crystal, space group, case, method, remark, energy of substitution [eV]
GeSiO₄, Cmmm, "Cl_O center (next to 2 Ge and 1 Si), 1 in every 16 substituted", PBE+D3(BJ), doubtful: it includes the strain energy of another functional's geometry, 6.90